Within r2SCAN on HSE06 geometries, interstitial N in InGaZnO4 (P2/m) (Ga and Zn ordered in rows, charge +2, spin 1/2, about Cs symmetry, nucleus: O with 1 N at 1.36 Å and 1 Ga at 1.95 Å, 1.36 Å from the atom with the most spin) (remark: in a test radical the isotropic part was over 25% off the all-electron value) is found to have a Fermi contact hyperfine coupling a_iso of ¹⁷O of -23.6 MHz and a ¹⁷O dipolar hyperfine coupling T (A∥ = a_iso + 2T) of -22.1 MHz.
One N2 molecule in porous organosilicate glass (SiCOH) with two methyl groups to three Si (modelled as Si27C18O45H54) (at one cell's lowest site, centred 3.17 Å from the nearest atom of the undisturbed glass, closest contact N to H 2.91 Å, at rest) was studied in r2SCAN+rVV10 (remark: the glass is a bond-switching model), where its highest harmonic vibrational wavenumber of the guest in the rigid glass equals 2500 cm^-1, its 2nd highest harmonic frequency from the guest-only partial Hessian equals 80 cm^-1, its harmonic vibrational frequency of the guest's 3rd highest mode with the glass atoms frozen equals 70 cm^-1, its ω_harm of the guest (4th highest mode, fixed host) equals 60 cm^-1 and its ω_harm of the guest (5th highest mode, fixed host) equals 50 cm^-1.
Within r2SCAN-D4/SMD//B3LYP-D4, the aqueous cleavage of the Si-O bond of Si(CH(CH3)2)(OH)2-OSiH3 (a cluster model of a low-k film or a silane's monolayer) by HF (associative pathway, 3 additional explicit waters, etchant concentration 1 mol/L) (remark: this method missed its lab check; in ωB97M-V/SMD it lies below a neighboring minimum, so is no barrier from that side) is found to have a G(TS2) − G(separated reactants) for H transfer at 25 °C of 48.7 kJ mol⁻¹.
the Al(111)/w-Al₀.₆₇Sc₀.₃₃N(0001)/Al(111) capacitor in short circuit (8 cation planes thick, ordered alloy with zigzag chains of the rarer cation, fcc Al strained to fit the film, abrupt single-domain model, with 1/3 N removed for each outermost cation at its top interface, polarized away from the top interface) was studied in TASK on r2SCAN+rVV10 geometries (remark: the same calculation in HSE06 missed its lab check), where its electron Schottky barrier height with polarization pointing away from the interface equals 1.11 eV, its φBn at the interface where P points from the film into the electrode equals 1.50 eV, its hole barrier height for polarization directed away from the interface equals 2.85 eV and its hole barrier Φh at the interface with positive bound polarization charge equals 2.45 eV.
Within r2SCAN+rVV10 + SOC, S_Ge in free-standing puckered monolayer GeS (remark: one charge is never the lowest in HSE06 (negative U); an unsure charge correction; such values missed their lab check) is found to have a (1−/2−) CTL above the VBM of 1.44 eV, a (1−/2−) CTL below the CBM of 0.52 eV and an ε(-1/-2) − E_vac of -3.90 eV.
polar orthorhombic Hf₀.₅Zr₀.₅O₂ (space group Pca2₁) (single-domain (111) epitaxial film at +2% in-plane biaxial strain, single Hf₁₆Zr₁₆O₆₄ SQS, 1 ∥ long axis, 3 ∥ polarization defined relative to the fluorite phase) was studied in r2SCAN (remark: not checked against measurements), where its d33,eff of a clamped film along the film normal equals -1.55 pm/V.
An O atom (bonded to 3 Ga at 1.87 to 1.94 Å) in a-Ga₂O₃ (defect-free, melt-quenched sample 3) was studied in r2SCAN with semicore states (remark: such values missed their lab check; a learned potential made the glass), where its electric quadrupole coupling constant C_Q of the O-17 nucleus equals 6.70 MHz.
Within r2SCAN molecular dynamics, the recoil ejection of H from the surface of initially bare Ru(0001), then modified (added H: 1.3 per nm²) (kick along the outward normal to the H atom, which has 3 H-Ru bonds to the surface and is outermost, 0.76 nm² cell at 0 K, one trajectory after a recoil of 3.067 eV) is found to have a PE gain (t = 2.29 fs) of 0.54 eV, a PE gain (t = 5 fs) of 1.57 eV, a PE gain (t = 8.83 fs) of 2.44 eV, a PE gain (t = 13.66 fs) of 2.75 eV and a PE gain (t = 22.12 fs) of 2.90 eV.
gaseous IrHF2 (name: difluorohydridoiridium) was studied in PBE0-D3(BJ)//ωB97X-D3(BJ) (remark: not checked against measurements), where its vertical ionisation energy (VIE) equals 10.37 eV, its IE_ad equals 10.29 eV, its E(neutral) − E(anion) with both at the neutral equilibrium geometry equals 2.00 eV, its electron affinity (adiabatic) equals 2.30 eV and its vertical detachment energy of the anion equals 2.64 eV.
Within rev-vdW-DF2//r2SCAN+rVV10, 1,3-cyclohexadiene adsorbed on α-cristobalite SiO2(101) with 4.9 single silanols per nm² (molecular adsorption, coverage 0.61 nm⁻²) (remark: the same calculation in r2SCAN+rVV10 missed its lab check) is found to have an electronic adsorption energy ΔE_ads, exothermic negative of -0.53 eV.
atomic O adsorbed on graphite(0001) (coverage 0.77 per nm²) was studied in r2SCAN+rVV10, where its length of the shortest adsorbate-to-surface O-C bond equals 1.45 Å.
Ni(CH3CH(CH3)NC(CH3)NC(CH3)CH3)(iPr-amd) adsorbed on Ni-terminated δ-Ni2Si(100) (axes b < a < c) (iPr-amd: N,N'-diisopropylacetamidinate) was studied in rev-vdW-DF2 (remark: some starts fell apart, so it may be short-lived), where its d(Ni_ads–Si_surf), shortest equals 2.30 Å, its nearest-neighbour distance from adsorbate Ni to surface Ni equals 2.59 Å, its d(C_ads–Ni_surf), shortest equals 2.01 Å, its d(N_ads–Ni_surf), shortest equals 1.93 Å, its length of the longest C-C bond within the adsorbed species equals 1.54 Å and its d_max(Ni-N) within the adsorbate equals 2.26 Å.